Computed values

r2SCAN run on Pd3Bi2Sb2 (space group No. 12) finished: D(EF) = 0.43 per eV per atom
r²SCAN+rVV10 run on Zr5P2Te4 (space group No. 166) finished: D(EF) = 0.27 per eV per atom
r2SCAN run on CaLa2SiN (space group P4/mmm) finished: D(EF) = 0.43 per eV per atom
r2SCAN run on cubic Tl2O3 finished: D(EF) = 0.048 per eV per atom
r2SCAN run on Ca5Ga2Ge5 (space group No. 12) finished: D(EF) = 0.32 per eV per atom
r2SCAN run on TiTa5Nb4 (space group No. 12) finished: D(EF) = 1.42 per eV per atom
r2SCAN run on Mg6AuZn5 (space group No. 10) finished: D(EF) = 0.27 per eV per atom
r2SCAN run on Y3Rh2IrSn3 (space group No. 189) finished: D(EF) = 0.95 per eV per atom
r2SCAN run on Y4IrSeS2 (space group No. 10) finished: D(EF) = 0.66 per eV per atom
r²SCAN+rVV10 run on Hg5Se4S (space group R3m) finished: D(EF) = 0.008 per eV per atom
r2SCAN run on LaY3 (space group No. 63) finished: D(EF) = 1.05 per eV per atom
r2SCAN run on Pd13Cu3 (space group No. 38) finished: D(EF) = 1.27 per eV per atom
r2SCAN run on Fe3Zn4 (space group No. 139) finished: D(EF) = 0.33 per eV per atom
r2SCAN run on Nb2Rh9Pd (space group No. 123) finished: D(EF) = 0.77 per eV per atom
r²SCAN+rVV10 run on NiFe2Te2 (space group Ibam) finished: D(EF) = 0.082 per eV per atom
r²SCAN+rVV10 run on Y5Sb2Te2 (space group No. 64) finished: D(EF) = 0.68 per eV per atom
r2SCAN run on Sr2MgPt2 (space group No. 71) finished: D(EF) = 0.44 per eV per atom
r2SCAN run on V3Mn2Rh (space group No. 123) finished: D(EF) = 0.62 per eV per atom
r2SCAN run on YPd2AgGa2 (space group No. 164) finished: D(EF) = 0.42 per eV per atom
r2SCAN run on Ca3YCo8P8 (space group P4/mmm) finished: D(EF) = 0.41 per eV per atom
r2SCAN run on Mg3Zn4 (space group No. 176) finished: D(EF) = 0.24 per eV per atom
r2SCAN run on ErFe4Al9Si6 (space group P42/nmc) finished: D(EF) = 0.050 per eV per atom
r2SCAN run on Sc2MnAl3 (space group R-3m) finished: D(EF) = 0.58 per eV per atom
r2SCAN run on Ag5ZnGa8 (space group I-4) finished: D(EF) = 0.35 per eV per atom
r2SCAN run on Fe3RuIr4 (space group No. 51) finished: D(EF) = 0.70 per eV per atom
r²SCAN+rVV10 run on Ba2Ge2Bi (space group No. 127) finished: D(EF) = 0.33 per eV per atom
r2SCAN run on Au2In3Al (space group P-4m2) finished: D(EF) = 0.32 per eV per atom
r2SCAN run on Sc5Rh6Sn (space group No. 65) finished: D(EF) = 0.42 per eV per atom
r2SCAN run on ZnGa2Al3 (space group P-1) finished: D(EF) = 0.35 per eV per atom
r2SCAN run on CoGe2 (space group Pnnm) finished: D(EF) = 0.24 per eV per atom
r2SCAN run on LaRh3Ga2 (space group P6/mmm) finished: D(EF) = 0.53 per eV per atom
r2SCAN run on CeRu2P2 (space group No. 139) finished: D(EF) = 0.61 per eV per atom